With LDA, we obtain for MgAlGaGeN4 [Ima2] a volume of 11.1 Å³/atom.